Compound, Symmetry, Theory, ε′(633 nm), Im(ε) at 633 nm
HfIrPdAl, F-43m, r²SCAN, 0.54, 13